Computed values

Q: What does vdW-DF-cx give for Ti₂Si (titanium silicide) in I4/mcm?
A: The mean density of states in a window of roughly ±0.4 eV centred on EF is 0.667 states/eV per atom.

Q: What does DFT-HSE06 give for an aluminum dopant on a silicon site (Al_Si) in YSi₂ (yttrium disilicide) in P6/mmm (1 in every 24 substituted)?
A: The mean density of states in a window of roughly ±0.4 eV centred on EF is 0.431 states/eV per atom.

Q: What does DFT-r2SCAN give for a rhodium dopant on a cobalt site (Rh_Co) in intermetallic ZrIrCo₄ in F4̄3m (1 in every 16 substituted)?
A: The mean density of states in a window of roughly ±0.4 eV centred on EF is 0.984 states/eV per atom, the degree of spin polarisation around EF is -57.10 %, the total magnetic moment per cell is 27.3 μ_B and the max. atomic spin moment ms is 1.802 μ_B.

Q: What does mBEEF give for a nickel dopant on a palladium site (Ni_Pd) (site 3 of 4) in intermetallic CaMg₂Pd₉ in P4/mmm (1 in every 18 substituted)?
A: The mean density of states in a window of roughly ±0.4 eV centred on EF is 0.727 states/eV per atom, the degree of spin polarisation around EF is -14.71 %, the total magnetic moment per cell is 2.752 μ_B and the max. atomic spin moment ms is 1.034 μ_B.

Q: What does DFT-r2SCAN give for a neutral cobalt-on-manganese antisite defect (Co_Mn) in intermetallic MnRuCoGa in F4̄3m (32-atom host supercell)?
A: The mean density of states in a window of roughly ±0.4 eV centred on EF is 0.865 states/eV per atom, the degree of spin polarisation around EF is 38.63 %, the total magnetic moment per cell is 28.72 μ_B and the max. atomic spin moment ms is 3.096 μ_B.

Task: estimate the DFT-r2SCAN result for Lu substituting for In in Pd3In in Pm-3m (1 in 8).
Answer: mean density of states in a window of roughly ±0.4 eV centred on EF 0.676 states/eV per atom

Task: estimate the DFT-r2SCAN result for Pu2Ir3Rh3B4 in P6/mmm.
Answer: mean density of states in a window of roughly ±0.4 eV centred on EF 0.582 states/eV per atom, degree of spin polarisation around EF 59.25 % and max. atomic spin moment ms 5.363 μ_B

Q: What does PBEsol+SOC give for a hafnium dopant on a plutonium site (Hf_Pu) in PuRu₂Si₂ (plutonium ruthenium silicide) in I4/mmm (1 in every 5 substituted)?
A: The mean density of states in a window of roughly ±0.4 eV centred on EF is 1.229 states/eV per atom, the total magnetic moment per cell is 17.48 μ_B, the max. atomic spin moment ms is 4.389 μ_B and the maximum absolute m_orb over all atomic sites is 2.623 μ_B.

Q: What does DFT (LDA) give for a gold dopant on a palladium site (Au_Pd) (next to 3 Ca and 6 In) in intermetallic CaPdIn in P31m (1 in every 9 substituted)?
A: The mean density of states in a window of roughly ±0.4 eV centred on EF is 0.489 states/eV per atom.

Q: What does r2SCAN+D3(BJ) give for a neutral missing indium atom (v_In) in intermetallic Sc₄IrCu₂In in R3̄m (32-atom host supercell)?
A: The mean density of states in a window of roughly ±0.4 eV centred on EF is 0.614 states/eV per atom.

Q: What does HSE03 give for the neutral oxygen interstitial (Oᵢ) in intermetallic IrAg₂CuAl₄ in P3m1 (32-atom host supercell)?
A: The mean density of states in a window of roughly ±0.4 eV centred on EF is 0.238 states/eV per atom.

Q: What does HISS give for skutterudite SrPt₄Ge₁₂?
A: The mean density of states in a window of roughly ±0.4 eV centred on EF is 0.406 states/eV per atom.

Q: What does DFT-HSE06 give for a platinum dopant on an iron site (Pt_Fe) (site 2 of 4) in intermetallic MnFe₄PdNi₄ in P4mm (25% Pt doping) (remark: doubtful: it relaxed to a cell whose proportions differ from the given one's by over 8%)?
A: The mean density of states in a window of roughly ±0.4 eV centred on EF is 0.346 states/eV per atom, the degree of spin polarisation around EF is -36.83 %, the total magnetic moment per cell is 18.19 μ_B and the max. atomic spin moment ms is 4.199 μ_B.

Task: estimate the DFT-PBEsol result for Br substituting for Se (4-fold site) in Mo6BiSe8 in R-3 (1 in 16).
Answer: mean density of states in a window of roughly ±0.4 eV centred on EF 0.363 states/eV per atom

Q: What does r2SCAN+D3(BJ)-ATM give for a carbon dopant on a silicon site (C_Si) in Mn5Si3-type pentatitanium trisilicide (16.7% C doping)?
A: The mean density of states in a window of roughly ±0.4 eV centred on EF is 0.633 states/eV per atom.

Q: What does r2SCAN+rVV10 give for intermetallic Fe₃CoNi₁₂ in P4/mmm?
A: The mean density of states in a window of roughly ±0.4 eV centred on EF is 0.724 states/eV per atom, the degree of spin polarisation around EF is -62.21 % and the max. atomic spin moment ms is 3.201 μ_B.

Q: What does HISS give for a neutral Pd vacancy (site 1 of 7) in Pt2Pd13 in P-1 (30-atom cell)?
A: The mean density of states in a window of roughly ±0.4 eV centred on EF is 1.113 states/eV per atom.

Q: What does MS0 give for a copper dopant on an iridium site (Cu_Ir) in IrNi₂Ge (iridium nickel germanide) in P4/mmm (1 in every 8 substituted)?
A: The mean density of states in a window of roughly ±0.4 eV centred on EF is 0.642 states/eV per atom.

Task: estimate the r2SCAN+SOC result for an indium dopant on a ruthenium site (In_Ru) in Ru₂B₃ (ruthenium boride) in P6₃/mmc (1 in every 16 substituted).
Answer: mean density of states in a window of roughly ±0.4 eV centred on EF 0.233 states/eV per atom

Q: What does rev-vdW-DF2 give for a hafnium dopant on a zirconium site (Hf_Zr) (site 3 of 3) in ZrNbCN in P3m1 (8.33% Hf doping)?
A: The mean density of states in a window of roughly ±0.4 eV centred on EF is 0.285 states/eV per atom.

Task: estimate the DFT-r2SCAN result for a manganese dopant on a titanium site (Mn_Ti) in intermetallic TiZnIn₂ in P4/mmm (25% Mn doping).
Answer: mean density of states in a window of roughly ±0.4 eV centred on EF 0.402 states/eV per atom, degree of spin polarisation around EF 14.22 %, total magnetic moment per cell 4.695 μ_B and max. atomic spin moment ms 4.053 μ_B

Task: estimate the DFT-PBEsol result for a neutral missing silicon atom (v_Si) in Sc₄SiSe₃ in I4/mmm (32-atom host supercell).
Answer: mean density of states in a window of roughly ±0.4 eV centred on EF 0.485 states/eV per atom

Task: estimate the rVV10 result for a neutral missing molybdenum atom (v_Mo) (site 3 of 3) in WMo₃N₂ (tungsten molybdenum nitride) in P4̄m2 (24-atom host supercell).
Answer: mean density of states in a window of roughly ±0.4 eV centred on EF 0.561 states/eV per atom

Task: estimate the OFR2 result for a zirconium dopant on a hafnium site (Zr_Hf) in intermetallic Hf₂NbPd₉ in P4/mmm (1 in every 4 substituted).
Answer: mean density of states in a window of roughly ±0.4 eV centred on EF 0.792 states/eV per atom

Q: What does DFT-r2SCAN give for a neutral Zr-on-Al antisite (site 1 of 4) in YZr3Al8 in P3m1 (36-atom cell)?
A: The mean density of states in a window of roughly ±0.4 eV centred on EF is 0.451 states/eV per atom.

Task: estimate the BEEF-vdW result for Ga₄N₂PAs in Pm.
Answer: mean density of states in a window of roughly ±0.4 eV centred on EF 0.091 states/eV per atom

Q: What does optB88-vdW give for Y₆ZnTe₃S₂ in C2/m?
A: The mean density of states in a window of roughly ±0.4 eV centred on EF is 0.445 states/eV per atom.

Task: estimate the DFT-r2SCAN result for a neutral Ti vacancy in TiIr4Zn2Ga in P4/mmm (32-atom cell).
Answer: mean density of states in a window of roughly ±0.4 eV centred on EF 0.342 states/eV per atom

Q: What does rVV10 give for a tin dopant on an indium site (Sn_In) in Bi2Te3-type diindium tritelluride (1 in every 14 substituted)?
A: The mean density of states in a window of roughly ±0.4 eV centred on EF is 0.402 states/eV per atom.

Task: estimate the DFT-HSE06 result for a neutral Pt vacancy (next to 4 Fe, 6 Ni and 2 Pt) in Fe2Pt3Ni3 in F222 (32-atom cell) (remark: doubtful: the cells may be in different spin or electronic states, so their differences needn't come from the stated change).
Answer: mean density of states in a window of roughly ±0.4 eV centred on EF 0.236 states/eV per atom, degree of spin polarisation around EF -19.27 % and total magnetic moment per cell 44.04 μ_B

Task: estimate the rMGGAC result for a lithium dopant on a palladium site (Li_Pd) (site 1 of 2) in D022 NbPd₃ (16.7% Li doping).
Answer: mean density of states in a window of roughly ±0.4 eV centred on EF 0.593 states/eV per atom

Task: estimate the DFT-r2SCAN result for intermetallic Ni₇RhPd₂ in C2.
Answer: mean density of states in a window of roughly ±0.4 eV centred on EF 1.093 states/eV per atom, degree of spin polarisation around EF -71.54 %, max. atomic spin moment ms 0.907 μ_B and formation energy referenced to the Immm phases of Rh₄Pd and Ni₄Pd -9.365 meV/atom